Simulation summary

Crystal, Symmetry, Case, Theory, Work function [eV]
Pt2Y(111), Fd-3m, "top layer a half layer of Y, then 3 Pt", r2SCAN, 3.06
SnY4Te3(101), I4/mmm, "top layer YTe, then YTe and YSn", r²SCAN+rVV10, 2.82
ScRh3Si7, R-3c, "(0001) surface, ending in half a plane of Sc over 3 Si", r2SCAN, 4.38
Nb2Te3(201), C2/m, "top layer a half layer of Te, then Nb", r²SCAN+rVV10, 4.89
AuTbGe(0001), P6_3mc, "top layer Au, then Ge", r2SCAN, 5.03
Zr5S8(01-12), R-3m, "top layer Zr3S4, then Zr2S4", r2SCAN, 3.71
PtNiSb4(100), P2/m, "top layer a half layer of Pt, then Sb", r2SCAN, 4.71
NiDySb2(001), P4/nmm, "top layer 2 Sb, then Dy", r2SCAN, 5.15
AlGa2Ti3(110), Cmmm, "top layer a half layer of Al, then Ti", r2SCAN, 4.04
Ti3CrS6(0001), R-3, "top layer 3 S, then Ti", r2SCAN, 5.61
In2Li3(0001), R-3m, "top layer a half layer of Li, then Li and In", r2SCAN, 2.99
Cu9Fe9S16, P-42m, "(110) surface, ending in Cu2Fe2S4 over Cu2Fe2S4 and Cu3Fe3S4", r2SCAN, 5.77
Hf2Ga3, Fdd2, "(111) surface, ending in Ga over Ga and Hf", r2SCAN, 4.30
Sc5Se8, C2/m, "(31-2) surface, ending in Se over Se and Sc", r²SCAN+rVV10, 4.85
Zr5Te6(11-20), P-3m1, "top layer Zr2Te4 (out of Zr3Te6), then Zr", r²SCAN+rVV10, 4.29
IrSn3S8(10-17), R-3m, "top layer 2 S (out of 3 S), then S (out of 3 S), S, SnIr, 2 S (out of 3 S) and 2 Sn", r²SCAN+rVV10, 6.34
spinel Co2NiS4(111), -, "top layer Co, then Ni", r2SCAN, 4.30
Pd6Te, R-3m, "(0001) surface, ending in half a plane of Te over Pd", r2SCAN, 4.70
Al9NiCa(0001), P6_3/mmc, "top layer CaNiAl3, then 3 Al", r2SCAN, 4.08
SnFe4Ti(110), F-43m, "top layer TiFe2Sn, then 2 Fe", r2SCAN, 4.08
Si2BP, I-42d, "(001) surface, ending in half a plane of BP over 2 Si", r2SCAN, 4.98
ZnRu3V2(001), P4/mmm, "top layer Zn, then Ru", r2SCAN, 3.64
TaAs2(10-1), C2/m, "top layer As, then As and Ta", r2SCAN, 5.01
Ga2PtSc(010), Cmcm, "top layer Pt, then 2 Ga", r2SCAN, 4.61